First-principles data

crystal & system & method & remark & result \\
\hline
fluorinated α-phase Al$_2$O$_3$(0001) with 15.3 F per square nanometre & ligand transfer F* + SiH2Cl2 → Cl* + SiH2FCl, which hands Cl to a top Al atom (originally bonded to 3 O and 3 F), 1.37 nm² cell & r²SCAN+rVV10 & not checked against measurements; a surface atom is also pulled from its site & reaction energy to the adsorbed products, referenced to the separated reactants, excluding desorption 1.82 eV \\
TiO$_2$ (amorphous) & one triplet O2 molecule, at one cell's bottleneck, centred 1.35 Å from the nearest atom of the undisturbed glass, closest contact O to Ti 2.16 Å, at the transition state & r²SCAN+rVV10 & a learned potential made the glass; bonds of the glass change; the search can miss sites where the gas takes an electron or reacts; what the saddle joins is unconfirmed; the gas is partly an ion, which semilocal DFT favours; some of the gas's spin passes to the glass; the barrier is only a lower bound for its path; a lower path may be missing; the top is approximate, as no saddle converged & guest harm. vib. freq. (highest, glass fixed) 1110 cm^-1; 2nd highest harmonic frequency of the guest (host atoms fixed) 350 cm^-1; 3rd highest harmonic vibrational wavenumber of the guest in the rigid glass 320 cm^-1; harmonic wavenumber ν̃ of the 4th highest guest mode in a rigid glass matrix 310 cm^-1; harmonic wavenumber ν̃ of the 5th highest guest mode in a rigid glass matrix 260 cm^-1 \\
GeSe (amorphous) & reaction Ge-Ge + H2 → Ge-H + H-Ge of one molecule with one Ge-Ge bond, at one 2.52 Å bond picked as typical, with the attacked Ge bonded to 4 Ge, and the leaving Ge to 2 Se and 2 Ge at angles of 85°, 114° and 120° to the bond & r²SCAN+rVV10 & this method missed its lab check on reaction energies; a learned potential made the glass; other bonds change too & energy of the product minus that of the free molecule plus the empty glass 0.87 eV \\
Ge(100)-(2×1), with one H on each dimer atom & etch step (*Ge)2GeI2 → the surface without it + GeI2(g) (GeI2 leaving; once the site has reacted with 1 HI), 1.28 nm² cell & transition-state theory on r²SCAN+rVV10 & this method missed its lab check on barriers; the products lie above the transition state; the saddle may be that of another motion & log10 of the barrier-crossing rate constant in s⁻¹ at 25 °C -15.0; log10 of the barrier-crossing rate constant in s⁻¹ at 250 °C -2.5; log10 of the barrier-crossing rate constant in s⁻¹ at 600 °C 4.2 \\
amorphous HfO$_2$ surface at a coverage of 6.7 F atoms per nm² & N atom (bonded to 3 Si, and to Hf of the surface) of intact adsorbed trisilylamine, coverage 0.84 per nm² & r²SCAN on r²SCAN+rVV10 geometries & one small patch, and a learned potential made the glass; the surface is metastable, as it has a lower form & net Bader charge of the nitrogen atom in the ground state -2.29 e; atoms-in-molecules (AIM) charge on N with the core vacancy present and its charge counted -1.74 e; adsorbate Bader electron gain in the core-hole state (overstates charge transfer) 0.15 \\
β-silicon nitride & P$_{Si}$ center, charge -3, P relaxed off the site, like an interstitial beside a vacancy, no free-carrier scattering, 1e20 defects/cm³, averaged over directions & HSE06 (partly with r²SCAN force constants) + T-matrix and Boltzmann transport & the same calculation in r2SCAN missed its lab check on dopants that give free carriers; the defect's scattering is probably a little low; may not be converged in the phonon mesh; this method makes the pure crystal's conductivity far too high; a defect's relative effect may be much too large & suppression of the phonon thermal conductivity at 300 K 59 % \\
freestanding ($\bar{1}$11)-oriented monoclinic Hf$_{0.5}$Zr$_{0.5}$O$_2$ (P21/c) thin film with a thickness of 6 cation layers & Hf and Zr in alternate planes, 2×1 cell, bare, doped with 2 Y for Hf and 1 O vacancy per 88 Å² cell, dopants in the second cation layer & one-shot HSE06 on r²SCAN+rVV10 orbitals and geometries & the same calculation in r2SCAN+rVV10 missed its lab check; includes a move of the O vacancy to the surface & dopant segregation energy E$_{seg}$ referenced to the film's middle layers (negative when segregation is favoured) -0.268 eV per Y \\
amorphous In-Ga-Zn oxide (In:Ga:Zn = 1:2:1) & Ga atom (bonded to 4 O; 3.94 Å from the defect) at an O vacancy with one H 3.5 Å away (charge -1; as H on metal; the missing O was bonded to 1 In and 2 Ga; the metals nearest to the vacant site are In at 1.5 Å, Ga at 1.7 Å, In at 2.6 Å, Ga at 2.9 Å and Ga at 3.2 Å) & LAK on r²SCAN geometries & such values missed their lab check; a learned potential made the glass; metals trap two of the electrons, and in HSE06 such forms are almost never as stable as charge +1 & nuclear quadrupole coupling constant C_Q of ⁷¹Ga 22.1 MHz \\
BCl$_3$ on unpassivated Si(111) (2×2) with adatoms and rest atoms & coverage 0.65 per nm², reacted: split into BCl2 (on Si) and Cl (on Si), 1 B-Cl bond opened & RPBE-D3//r²SCAN+rVV10 & the same calculation in r2SCAN+rVV10 missed its lab check; other products may be lower & reactive adsorption energy from the gas (negative if exothermic) -1.68 eV \\
amorphous hydrogenated silicon-rich nitride (SiN:H) with 13 atomic percent hydrogen (simulation cell Si$_{52}$N$_{56}$H$_{16}$) & one Ar atom, at one cell's lowest site, centred 2.47 Å from the nearest atom of the undisturbed glass, closest contact Ar to H 2.62 Å, at rest & r²SCAN+rVV10 & the glass is a bond-switching model & guest harm. vib. freq. (highest, glass fixed) 160 cm^-1; 2nd highest harmonic frequency of the guest (host atoms fixed) 100 cm^-1; 3rd highest harmonic vibrational wavenumber of the guest in the rigid glass 80 cm^-1 \\
Al(111) with no preadsorbed species & band of the bend of CH bonded to two C (mixed with the C-C stretch of CH bonded to two C; bend of CH bonded to two C and Ru; the 3rd highest in wavenumber of 6 such; one mode per cell) at the reacting site after the step RuCp2 → Ru(C5H5)* + C5H5*, 1.1 nm² cell & DFT (PBEsol) & such values missed their lab check in r2SCAN+rVV10; the product may have lower forms & ω$_{harm}$ 1037 cm^-1 \\
reaction Ru(Me-amd)2(CO)2* → Ru(Me-amd)(CO)2* + Me-amd* on Ru(10-15) precovered with 11.8 H per nm² & 1.69 nm² cell, Me-amd: N,N'-dimethylacetamidinate & harmonic transition-state theory on rev-vdW-DF2 & this method missed its lab check on clean surfaces' barriers; the barrier may be far too high, as the path may not begin at the reactant's lowest pose; the saddle has no imaginary mode on a rigid slab; any barrier to entering the layer is left out; may be too fast, as any rise to the separated fragments isn't counted & log10 of the unblocked reaction probability per gas-surface encounter at 300 °C (no blocking by the layer) 0.0 \\